First-principles data

compound; symmetry; case; functional; remark; result
AuF6Nb; Fm-3m; -; PBEsol; without LO-TO splitting; highest zone-center phonon 659 cm⁻¹
Ba2CaEuMg2; I4/mmm; -; HSE06; not the ground state; volume 44.1 Å³ per atom
CoI3; R-3; at 3 GPa; DD-r2SCANH; -; calculated band gap 1.27 eV
HfN2OTi; I4mm; +1.6% equibiaxial strain in (110), other strain components zero; r2SCAN; -; static dielectric constant 28.1
C3Si2; Imm2; -; HSE06; -; calculated band gap 0.00 eV
Br3Cl4I; Pm; -; HSE06+D3(BJ); -; "shear modulus (Hill average) 3.80 GPa; Young's modulus (Hill average) 9.84 GPa; highest zone-centre vibration of the computed cell 407.3 cm⁻¹; energy of mixing from ICl and BrCl in the Cm structure 11.26 meV/atom; Poisson's ratio (Hill average) 0.296"
SnZr3; Pm-3m; -; SevenNet-l3i5 (machine-learned potential); -; lowest optical phonon at the zone centre (negative if imaginary) 92.53 cm⁻¹
As4Mg2SiSn; I-4; -; PBEsol+D3(BJ); -; volume 25.1 Å³ per atom